Computed values

crystal & space group & theory & average distance from Sb to its 11 nearest neighbors [angstrom] & average distance from As to its 11 nearest neighbors [angstrom] \\
\hline
ordered Ti₂Ru₃BiSb₀.₅As₀.₅ & No. 8 & HSE06 hybrid DFT & 2.873 & 2.815 \\